Within rev-vdW-DF2, HF on the Si-terminated RhSi(011) surface (MnP type, axes b < a < c) with a precoverage of 10.1 F per nm² (A = 1.58 nm²) (remark: the surface itself rearranges; the layer rearranges into a lower form than its reference; the layer has a lower arrangement that the search missed; may include a further rebuilding of the surface) is found to have a net atoms-in-molecules (AIM) charge of the adsorbate of 0.00 e, an adsorption-induced work function change of -0.05 eV and a maximum harmonic vibrational wavenumber of the adsorbate of 3337 cm⁻¹.
the ScBr$_{3}$ adsorbate on the Al$_{3}$Sc(111) slab with mixed Al–Sc termination and a pre-existing adlayer of 5.2 C$_{2}$H$_{5}$ units per nm² (A = 1.16 nm²) was studied in rev-vdW-DF2, where its net atoms-in-molecules (AIM) charge of the adsorbate equals -0.08 e, its adsorption-induced work function change equals 1.58 eV and its maximum harmonic vibrational wavenumber of the adsorbate equals 332 cm⁻¹.
Within r2SCAN+rVV10, SiF4 adsorbed on bare GaN(10-10) (coverage 1.01 per nm², intact) (remark: partly dissociated, with a bond stretched by over 18%) is found to have a net QTAIM charge of the adsorbate of -0.04 e and an E$_{vac}$(after adsorption) − E$_{vac}$(before adsorption) of 0.74 eV.
Within rev-vdW-DF2, adsorbed Ir(CH$_{2}$CHCH$_{2}$)$_{3}$ on Ir(111) with preadsorbed NH at 3.7 per nm² (A = 1.61 nm²) (remark: the layer rearranges into a lower form than its reference; the search may have missed a lower arrangement of the layer) is found to have a net atoms-in-molecules (AIM) charge of the adsorbate of -0.07 e, an adsorption-induced work function change of -0.60 eV and a maximum harmonic vibrational wavenumber of the adsorbate of 3111 cm⁻¹.
RuCl adsorbed on the Al/Ru termination of RuAl(110) was studied in rev-vdW-DF2, where its net atoms-in-molecules (AIM) charge of the adsorbate equals -0.82 e, its adsorption-induced work function shift Δφ for a surface area of 1.01 nm² per adsorbate equals 0.61 eV and its maximum harmonic vibrational wavenumber of the adsorbate equals 389 cm⁻¹.
Within r2SCAN+rVV10, SiH$_{3}$(NiPr$_{2}$) on the clean rutile TiO$_{2}$(110) surface (adsorbed as the whole molecule, 0.87 per square nanometre) (remark: at best metastable, as a reacted form is lower in r2SCAN+rVV10) is found to have a net QTAIM charge of the adsorbate of 0.11 e and an E$_{vac}$(after adsorption) − E$_{vac}$(before adsorption) of -0.85 eV.
SiH$_{2}$Cl/TaSi$_{2}$(10-12) (Si termination, CH$_{3}$ precoverage 7.9 nm⁻²) (A = 1.53 nm²) was studied in rev-vdW-DF2 (remark: the surface itself rearranges; the layer has a lower arrangement that the search missed), where its net atoms-in-molecules (AIM) charge of the adsorbate equals -0.87 e, its adsorption-induced work function change equals 0.15 eV and its maximum harmonic vibrational wavenumber of the adsorbate equals 1763 cm⁻¹.
the Rh(C$_{2}$H$_{4}$)$_{2}$(acac) adsorbate on Rh(111) in the presence of 6.4 pre-adsorbed CH$_{3}$ per nm² (1.57 nm² cell, acac: acetylacetonate) was studied in rev-vdW-DF2, where its net atoms-in-molecules (AIM) charge of the adsorbate equals 0.01 e, its adsorption-induced work function change equals -0.15 eV and its maximum harmonic vibrational wavenumber of the adsorbate equals 3108 cm⁻¹.
Ni(CH2CHCH2)2 adsorbed on Ni/Si-terminated NiSi(111) precovered with 5.2 I per nm² (1.16 nm² cell) was studied in rev-vdW-DF2 (remark: the layer rearranges into a higher form than its reference, and a lower one may exist), where its net atoms-in-molecules (AIM) charge of the adsorbate equals -1.22 e, its adsorption-induced work function change equals -0.40 eV and its maximum harmonic vibrational wavenumber of the adsorbate equals 3129 cm⁻¹.
Within rev-vdW-DF2, the AlH(CH$_{3}$)$_{2}$ adsorbate on the CoAl(110) slab with mixed Al–Co termination and a pre-existing adlayer of 6.6 CO units per nm² (A = 0.91 nm²) is found to have a net atoms-in-molecules (AIM) charge of the adsorbate of 0.27 e, an adsorption-induced work function change of -0.17 eV and a maximum harmonic vibrational wavenumber of the adsorbate of 3084 cm⁻¹.
AsH$_{3}$ on clean β-Si$_{3}$N$_{4}$(0001) (adsorbed as the whole molecule, 0.67 per square nanometre) was studied in r2SCAN+rVV10 (remark: the surface is metastable, as it has a lower form; at best metastable, as a reacted form is lower in r2SCAN+rVV10), where its net QTAIM charge of the adsorbate equals 0.11 e and its E$_{vac}$(after adsorption) − E$_{vac}$(before adsorption) equals -0.66 eV.
Within r2SCAN+rVV10, SiHCl$_{3}$ on freestanding 1L-WS$_{2}$ (adsorbed as the whole molecule, 0.72 per square nanometre) is found to have a net QTAIM charge of the adsorbate of 0.00 e and an E$_{vac}$(after adsorption) − E$_{vac}$(before adsorption) of -0.24 eV.
enol H(hfac) adsorbate on clean Al(111) (adsorbed as the whole molecule, 0.91 per square nanometre) was studied in r2SCAN+rVV10 (remark: some Bader basins are ill defined), where its net QTAIM charge of the adsorbate equals -1.82 e.
Within r2SCAN+rVV10, iPrOH adsorbed on fluorinated rutile SnO2(110), with 4.7 terminal F and 4.7 bridging F per nm² (adsorbed as the whole molecule, 0.78 per square nanometre) is found to have a net QTAIM charge of the adsorbate of 0.15 e and an E$_{vac}$(after adsorption) − E$_{vac}$(before adsorption) of -1.12 eV.
Within r2SCAN+rVV10, Pt(MeCp)Me3 adsorbed on a free monolayer of WSe2 (adsorbed as the whole molecule, 0.66 per square nanometre) is found to have a net QTAIM charge of the adsorbate of -0.01 e and an E$_{vac}$(after adsorption) − E$_{vac}$(before adsorption) of -0.13 eV.
SiBr4 adsorbed on bare cubic TaN(100), distorted (coverage 0.65 per nm², intact) was studied in r2SCAN+rVV10 (remark: partly dissociated, with a bond stretched by over 18%; the thin slab distorts; the surface is metastable, as it has a lower form; at best metastable, as a reacted form is lower in r2SCAN+rVV10), where its net QTAIM charge of the adsorbate equals -1.05 e and its work function change upon adsorption equals 1.00 eV.
enol H(hfac) adsorbate on clean Pt(111) (adsorbed as the whole molecule, 0.94 per square nanometre) was studied in r2SCAN+rVV10, where its net QTAIM charge of the adsorbate equals -0.41 e and its work function change upon adsorption equals 0.01 eV.
Within rev-vdW-DF2, RuCl4 adsorbed on Ru/Si-terminated CsCl-type RuSi(110) precovered with 4.1 N(CH3)2 per nm² (0.97 nm² cell) (remark: the surface itself rearranges; the layer rearranges into a higher form than its reference, and a lower one may exist; an adsorbed state may be short-lived) is found to have a net atoms-in-molecules (AIM) charge of the adsorbate of -1.54 e, an adsorption-induced work function change of 1.17 eV and a maximum harmonic vibrational wavenumber of the adsorbate of 403 cm⁻¹.
HCOOH adsorbed on hydroxylated bixbyite In2O3(111), with 3.4 bridging OH per nm² (coverage 0.56 per nm², intact) was studied in r2SCAN+rVV10 (remark: at best metastable, as a reacted form is lower in r2SCAN+rVV10), where its net QTAIM charge of the adsorbate equals -0.14 e and its E$_{vac}$(after adsorption) − E$_{vac}$(before adsorption) equals 0.27 eV.
Within r2SCAN+rVV10, N$_{2}$O on bare TiN(111) (Ti termination) (adsorbed as the whole molecule, 1.08 per square nanometre) (remark: the slab's magnetism is unchecked; the slab's magnetism is probably much exaggerated; at best metastable, as a reacted form is lower in r2SCAN+rVV10) is found to have a net QTAIM charge of the adsorbate of -2.04 e, a work function change upon adsorption of 0.26 eV and a magnitude of the net Hirshfeld spin moment on the adsorbate of 0.05 Bohr magnetons.
Within rev-vdW-DF2, N(CH$_{3}$)$_{2}$ on the Co/Si-terminated CoSi(100) surface at an initial Si adatom coverage of 12.8 nm⁻² (A = 1.17 nm²) is found to have a net atoms-in-molecules (AIM) charge of the adsorbate of -0.78 e, an adsorption-induced work function change of -0.75 eV and a maximum harmonic vibrational wavenumber of the adsorbate of 3023 cm⁻¹.
InMe3 adsorbed on fluorinated hexagonal La2O3(0001), with 15.0 F per nm² (adsorbed as the whole molecule, 0.83 per square nanometre) was studied in r2SCAN+rVV10 (remark: one of several forms of this termination; the surface is metastable, as it has a lower form), where its net QTAIM charge of the adsorbate equals 0.03 e and its E$_{vac}$(after adsorption) − E$_{vac}$(before adsorption) equals -0.03 eV.
Within rev-vdW-DF2, Si-terminated tetragonal WSi$_{2}$(112) with 9.6 CO per nm² preadsorbed plus adsorbed atomic O (A = 1.24 nm²) (remark: the surface itself rearranges; the layer rearranges into a lower form than its reference; an adsorbed state may be short-lived; the layer has a lower arrangement that the search missed; the search may have missed a lower arrangement of the layer; may include a further rebuilding of the surface; the layer is metastable) is found to have a net atoms-in-molecules (AIM) charge of the adsorbate of -1.59 e, an adsorption-induced work function change of 0.04 eV and a maximum harmonic vibrational wavenumber of the adsorbate of 636 cm⁻¹.
Within rev-vdW-DF2, Ni(EtCp) adsorbed on Al-terminated NiAl(100) is found to have a net atoms-in-molecules (AIM) charge of the adsorbate of -1.44 e, an adsorption-induced work function shift Δφ for a surface area of 1.0 nm² per adsorbate of -0.66 eV and a maximum harmonic vibrational wavenumber of the adsorbate of 3140 cm⁻¹.